According to DFT-r2SCAN, Hf₃NiP₂ [Pnma] has a V_zz at the Ni nucleus of -2.68 ×10²¹ V/m², a η of the EFG at Ni of 0.76, a magnitude of the Ni quadrupole coupling constant of 10.5 MHz and a highest-frequency Ni NQR line of 5.73 MHz.
At the r2SCAN+rVV10 level, La₄RhIrTe₂ [P2/m] shows a V_zz at the Rh nucleus of -3.66 ×10²¹ V/m² and a η of the EFG at Rh of 0.08.
According to r2SCAN+rVV10, Ba₃HfS₅ [I4/mcm] has a V_zz at the Hf nucleus of -8.56 ×10²¹ V/m², a η of the EFG at Hf of 0.00, a magnitude of the Hf quadrupole coupling constant of 698 MHz and a highest-frequency Hf NQR line of 150 MHz.
At the DFT-r2SCAN level, La₃Rh₂Zn₉ [Immm] shows a V_zz at the Rh nucleus of -4.70 ×10²¹ V/m² and a η of the EFG at Rh of 0.92.
According to DFT-r2SCAN, Ca3MgCu2 [C2/m] has a V_zz at the Mg nucleus of -1.40 ×10²¹ V/m², a η of the EFG at Mg of 0.85, a magnitude of the Mg quadrupole coupling constant of 6.71 MHz and a highest-frequency Mg NQR line of 1.82 MHz.
According to r2SCAN+U+rVV10, SrAgMnCl₆ [P-31c] has a V_zz at the Mn nucleus of -0.52 ×10²¹ V/m², a η of the EFG at Mn of 0.00, a magnitude of the Mn quadrupole coupling constant of 4.19 MHz, a highest-frequency Mn NQR line of 1.26 MHz, a V_zz at the Cl nucleus of 13.9 ×10²¹ V/m² and a η of the EFG at Cl of 0.50.
According to DFT-r2SCAN, AgVOF₄ [P2₁/c] has a V_zz at the O nucleus of -1.21 ×10²¹ V/m², a η of the EFG at O of 0.39, a magnitude of the O quadrupole coupling constant of 0.749 MHz and a highest-frequency O NQR line of 0.219 MHz.
According to DFT-r2SCAN, Sc2FeAl3 [P63/mmc] has a V_zz at the Al nucleus of -1.63 ×10²¹ V/m², a η of the EFG at Al of 0.04, a magnitude of the Al quadrupole coupling constant of 5.79 MHz and a highest-frequency Al NQR line of 1.74 MHz.
At the DFT-r2SCAN level, Ni₂Al [Pnma] shows a V_zz at the Al nucleus of -0.67 ×10²¹ V/m², a η of the EFG at Al of 0.36, a magnitude of the Al quadrupole coupling constant of 2.39 MHz and a highest-frequency Al NQR line of 0.699 MHz.
According to r2SCAN+U, YMnW₂O₈ [P-1] has a V_zz at the Y nucleus of -4.63 ×10²¹ V/m², a η of the EFG at Y of 0.90, a V_zz at the Mn nucleus of 3.91 ×10²¹ V/m², a η of the EFG at Mn of 0.83, a magnitude of the Mn quadrupole coupling constant of 31.2 MHz and a highest-frequency Mn NQR line of 8.48 MHz.
According to r2SCAN+U+rVV10, MnSb2H4F16 [P-1] has a V_zz at the Mn nucleus of -2.26 ×10²¹ V/m², a η of the EFG at Mn of 0.09, a magnitude of the Mn quadrupole coupling constant of 18.0 MHz, a highest-frequency Mn NQR line of 5.40 MHz, a V_zz at the Sb nucleus of -9.98 ×10²¹ V/m² and a η of the EFG at Sb of 0.64.
At the DFT-r2SCAN level, La₂Cu₄GaAl₃ [P-4m2] shows a V_zz at the La nucleus of 5.82 ×10²¹ V/m², a η of the EFG at La of 0.26, a magnitude of the La quadrupole coupling constant of 29.0 MHz, a highest-frequency La NQR line of 6.17 MHz, a V_zz at the Ga nucleus of -3.09 ×10²¹ V/m² and a η of the EFG at Ga of 0.00.
According to DFT-r2SCAN, Sc₂NiRh [P4/mmm] has a V_zz at the Sc nucleus of -1.30 ×10²¹ V/m², a η of the EFG at Sc of 0.43, a magnitude of the Sc quadrupole coupling constant of 6.90 MHz, a highest-frequency Sc NQR line of 1.45 MHz, a V_zz at the Ni nucleus of -0.07 ×10²¹ V/m² and a η of the EFG at Ni of 0.00.
At the DFT-r2SCAN level, Y₂Pt₄AlSi₃ [P-4m2] shows a V_zz at the Y nucleus of 3.78 ×10²¹ V/m², a η of the EFG at Y of 0.56, a V_zz at the Al nucleus of -1.39 ×10²¹ V/m², a η of the EFG at Al of 0.00, a magnitude of the Al quadrupole coupling constant of 4.92 MHz and a highest-frequency Al NQR line of 1.48 MHz.
At the r2SCAN+U+rVV10 level, CsMnInCl₄ [P2₁/m] shows a V_zz at the Cs nucleus of 3.22 ×10²¹ V/m², a η of the EFG at Cs of 0.59, a magnitude of the Cs quadrupole coupling constant of 0.267 MHz, a highest-frequency Cs NQR line of 0.055 MHz, a V_zz at the Mn nucleus of -1.36 ×10²¹ V/m² and a η of the EFG at Mn of 0.64.
At the r2SCAN+rVV10 level, La₃SnO [C2/m] shows a V_zz at the Sn nucleus of -8.03 ×10²¹ V/m², a η of the EFG at Sn of 0.18, a V_zz at the O nucleus of -1.62 ×10²¹ V/m², a η of the EFG at O of 0.99, a magnitude of the O quadrupole coupling constant of 1.00 MHz and a highest-frequency O NQR line of 0.265 MHz.